Computed values

Compound	Symmetry	Theory	Volume [Å³ per atom]
SbSe	Fm-3m, cubic	PET-MAD-S 1.6 (machine-learned potential)	26.4